With r²SCAN, we obtain for an O atom (bonded to 2 In and 1 Ga; 1.41 Å from the defect) at an O vacancy holding two H (charge +2; as one H on metal and a hydroxyl; the missing O was bonded to 3 In; nearest metals In at 2.0 Å, In at 2.1 Å, In at 2.3 Å, Zn at 3.1 Å and In at 3.2 Å) in amorphous InGaZnO4 (remark: such values missed their lab check; a learned potential made the glass) a C_Q (e²qQ/h) of ¹⁷O of 3.05 MHz and an electric field gradient asymmetry parameter of 0.23.